First-principles data

F-43m BAs(111)A on P63/mmc WSe2(0001), fit 2 | r2SCAN+rVV10 | ideal work of separation: 0.710 J m⁻² | minimum atom–atom distance between film and substrate: 2.12 Å | interface dipole potential step ΔV: -0.0842 eV
cubic YSb(100) on top of body-centered cubic V(100) | r2SCAN+rVV10 | ideal work of separation: 2.72 J m⁻² | minimum atom–atom distance between film and substrate: 2.84 Å | contact potential difference V$_{CPD}$: 0.258 eV
cubic AgSbF$_6$(100) on top of cubic NaF(100) | r2SCAN+rVV10 | ideal work of separation: 0.411 J m⁻² | minimum atom–atom distance between film and substrate: 2.30 Å | interface dipole potential step ΔV: 0.442 eV
film of P4/mmm K2PtCl4(100) on P6_3mc CdS(10-10) | r2SCAN+rVV10 | ideal work of separation: 0.251 J m⁻² | minimum atom–atom distance between film and substrate: 3.14 Å | interface dipole potential step ΔV: -1.60 eV
cubic YNiBi(110) on top of B3 AlSb(110) | r2SCAN+rVV10 | ideal work of separation: 1.79 J m⁻² | minimum atom–atom distance between film and substrate: 2.62 Å | interface dipole potential step ΔV: -0.310 eV
P42/m La2Pd2O5(110) on P42/mnm MgF2(101) | r2SCAN+rVV10 | ideal work of separation: 1.24 J m⁻² | minimum atom–atom distance between film and substrate: 2.01 Å | interface dipole potential step ΔV: -1.09 eV
orthorhombic IrSi(011) on top of face-centered cubic Au(111) | r2SCAN+rVV10 | ideal work of separation: 2.44 J m⁻² | minimum atom–atom distance between film and substrate: 2.39 Å | contact potential difference V$_{CPD}$: -0.417 eV
α-Ge$_3$N$_4$(10$\bar{1}$0) on top of scheelite-type CaZnF$_4$(101) | r2SCAN+rVV10 | ideal work of separation: 1.67 J m⁻² | minimum atom–atom distance between film and substrate: 1.77 Å | interface dipole potential step ΔV: 0.126 eV
rhombohedral Ge$_4$As$_2$Te$_7$(0001) on top of orthorhombic Ba$_2$ZnAs$_2$(110) | r2SCAN+rVV10 | ideal work of separation: 0.510 J m⁻² | minimum atom–atom distance between film and substrate: 2.60 Å | interface dipole potential step ΔV: 1.91 eV
R-3m PtCoO2(0001) on R-3m Ba3As2O8(0001), fit 2 | r2SCAN+rVV10 (remark: this method failed a lab check: work of separation) | ideal work of separation: 1.14 J m⁻²
cubic AlAs(100) on top of tetragonal Cu$_2$CdSnS$_4$(001) | r2SCAN+rVV10 | ideal work of separation: 1.49 J m⁻² | minimum atom–atom distance between film and substrate: 2.34 Å | interface dipole potential step ΔV: 0.978 eV
t-ZrO$_2$(001) on top of rhombohedral CdCN$_2$(01$\bar{1}$2), lattice match 2 | r2SCAN+rVV10 | ideal work of separation: 0.970 J m⁻² | minimum atom–atom distance between film and substrate: 2.19 Å | interface dipole potential step ΔV: 1.09 eV
Immm Li2PdO2(001) on Fm-3m BaTe(100) | r2SCAN+rVV10 | ideal work of separation: 0.463 J m⁻² | minimum atom–atom distance between film and substrate: 2.76 Å | interface dipole potential step ΔV: -0.700 eV
P-3m1 CaZn2P2(10-11) on Pnma MoO3(100) | r2SCAN+rVV10 | ideal work of separation: 0.866 J m⁻² | minimum atom–atom distance between film and substrate: 2.05 Å | interface dipole potential step ΔV: -2.55 eV
tetragonal LaOBr(001) on top of hexagonal MoTe$_2$(0001) | r2SCAN+rVV10 | ideal work of separation: 0.239 J m⁻² | minimum atom–atom distance between film and substrate: 3.84 Å | interface dipole potential step ΔV: -0.108 eV
WC-type ZrTe(10$\bar{1}$1) on top of monoclinic Zn$_2$V$_2$O$_7$(110) | r2SCAN+rVV10 (remark: this method failed a lab check: work of separation) | ideal work of separation: 2.37 J m⁻²
Fm-3m LaBi(100) on Fm-3m TaN(100) | r2SCAN+rVV10 | ideal work of separation: 1.12 J m⁻² | minimum atom–atom distance between film and substrate: 2.77 Å | contact potential difference V$_{CPD}$: 0.643 eV
TiSi$_2$(010) (Cmcm) on top of cubic LaSb(100) | r2SCAN+rVV10 | ideal work of separation: 1.65 J m⁻² | minimum atom–atom distance between film and substrate: 2.64 Å | contact potential difference V$_{CPD}$: -0.154 eV
Rh(111) deposited on HfSiO$_4$(101) | r2SCAN+rVV10 (remark: this method failed a lab check: a work of adhesion's change between two substrates) | ideal work of separation: 1.39 J m⁻² | metal–substrate work of adhesion W$_a$ (not exceeding 2σ_metal): 1.39 J m⁻² | contact angle (CA): 119 °
orthorhombic Y$_3$TaO$_7$(010) on top of orthorhombic CdP$_2$(100) | r2SCAN+rVV10 | ideal work of separation: 0.690 J m⁻² | minimum atom–atom distance between film and substrate: 2.15 Å | interface dipole potential step ΔV: -0.0444 eV
trigonal CaMg$_2$Sb$_2$(10$\bar{1}$1) on top of B1 MgO(100) | r2SCAN+rVV10 | ideal work of separation: 0.490 J m⁻² | minimum atom–atom distance between film and substrate: 2.02 Å | interface dipole potential step ΔV: 0.440 eV
rhombohedral RbHoO$_2$(10$\bar{1}$4) on top of TiO$_2$(101) (I4$_1$/amd) | r2SCAN+rVV10 | ideal work of separation: 0.885 J m⁻² | minimum atom–atom distance between film and substrate: 1.76 Å | interface dipole potential step ΔV: -2.29 eV
cubic GaSb(110) on top of orthorhombic SrV$_2$O$_6$(001) | r2SCAN+rVV10 | ideal work of separation: 0.309 J m⁻² | minimum atom–atom distance between film and substrate: 1.90 Å | interface dipole potential step ΔV: -0.405 eV
Im-3m Nb(110) on Pnma LaScO3(001), fit 2 | r2SCAN+rVV10 (remark: this method failed a lab check: work of separation) | ideal work of separation: 2.15 J m⁻²